{"formula": "clean Si(001)-(2×1) apart from the reaction site", "case": "reaction PH2* → PH* + H* (decomposition of an adsorbed fragment; the group's H moves to a surface Si atom that is two bonds from its site, and its P atom bonds to a surface Si atom that is two bonds from its site) at the two atoms of one dimer (Ge-PH2 and Ge-H), 2.36 nm² slab cell", "xc": "transition-state theory on r2SCAN+rVV10", "remark": "this method missed its lab check on barriers; a bare dimer is flat rather than buckled in some state", "log10 of the rate coefficient for crossing the barrier, in s⁻¹, at 400 °C": 6.8, "log10 of the rate coefficient for crossing the barrier, in s⁻¹, at 600 °C": 8.1, "log10 of the rate coefficient for crossing the barrier, in s⁻¹, at 800 °C": 9.0, "log10 of the rate coefficient for crossing the barrier, in s⁻¹, at 1000 °C": 9.6}
{"formula": "β-Si3N4(0001) with 6.0 F and 6.0 NH per nm²", "case": "C atom (in C4H12HfO4; bonded to 3 H and O; C-O 1.45 Å) of reacted Hf(OMe)4 (turned into C4H12FHfO4 (with F from the slab, on Si)), adsorption density 0.67 nm⁻²", "xc": "r2SCAN ΔSCF on r2SCAN+rVV10 geometries", "remark": "not checked against measurements; other products may be lower", "C 1s core-level shift vs. C bonded to 3 H and O in gaseous hafnium tetramethoxide [eV]": -0.04, "initial-state part of the C 1s shift (relative to C bonded to 3 H and O in gaseous Hf(OMe)4) [eV]": 1.24, "final-state (screening) part of the C 1s shift (relative to C bonded to 3 H and O in gaseous Hf(OMe)4) [eV]": -1.28}
{"formula": "carbon-doped SiGe (F-43m) with a dopant concentration of 3.7×10²⁰ atoms/cm³ (1.56% of the silicon replaced)", "case": "ordered alloy, periodic dopants (q = 0, site sym. -43m), undoped r2SCAN cell", "xc": "DFT-r2SCAN", "remark": "not checked against measurements", "average first-shell distance around carbon [angstrom]": 2.113, "off-centre displacement of carbon [angstrom]": 0.00, "average nearest-neighbor distance of the replaced atom in the undoped crystal [angstrom]": 2.402}
{"formula": "Y₂Au₂Sn", "sg": "P4₂/mnm", "case": "relaxed using the r2SCAN functional", "xc": "r2SCAN + Boltzmann transport with a constant mean free path", "remark": "this method missed its lab check; the bands' parts of the mean Hall coefficient nearly cancel, so unequal scattering could change even its sign; so anisotropic that a polycrystal's value can lie far from the mean", "ordinary RH at 295 K (H ∥ a, low-field limit, negative if electron-like) [×10⁻¹⁰ m³/C]": -4.91, "low-field ordinary Hall coeff. (295 K, B ∥ c, n-type negative) [×10⁻¹⁰ m³/C]": 2.68, "orientationally averaged weak-field ordinary Hall coefficient at 295 K [×10⁻¹⁰ m³/C]": -2.38}